compound  symmetry  functional  result
V2SiO6  P42/mnm, no. 136  HSE06  magnetic moment 0.0 μ_B/atom
zirconium cobalt nickel phosphide ZrCoNi2P  Pmm2, no. 25  r²SCAN+rVV10  E_compound − E_competing phases 36 meV atom⁻¹; E_coh 5.61 eV/atom; density of states at the Fermi level 0.73 per eV per atom
Zr2Ge3  C2221  r2SCAN  calculated E_gap 0.0 eV
Rb6Ba14P6SI14  P-3, no. 147  r2SCAN  mass density 4.09 g/cm³; E_compound − E_competing phases 7 meV atom⁻¹; E_coh 3.58 eV/atom
sodium cadmium arsenide NaCdAs  P4/nmm, no. 129  HSE06  calculated Eg (direct) 0.44 eV
lanthanum titanium oxide LaTi7O12  P1, no. 1  r²SCAN+U  maximum local moment m_max 0.80 Bohr magnetons; saturation magnetisation μ_0M_s 0.37 T; energy advantage of parallel spin alignment over the best alternative arrangement 7.1 meV per magnetic atom
strontium scandium arsenide SrSc3As3  P4/nmm, no. 129  r2SCAN  calculated E_gap 0.0 eV
ThFeSi  P4/nmm  r2SCAN  atomic volume 19 Å³ per atom
barium cobalt platinum oxide BaCoPtO4  R3, no. 146  r²SCAN+U  magnetic moment 0.0 μ_B/atom
chromium tin telluride Cr2SnTe5  P3, no. 143  r²SCAN+rVV10  atomic volume 28 Å³ per atom
NbW3O8  Fmmm  r²SCAN+U  atomic volume 12 Å³ per atom
Ca4TiO5  Cmcm  r²SCAN+U  heat of formation -3.0 eV/atom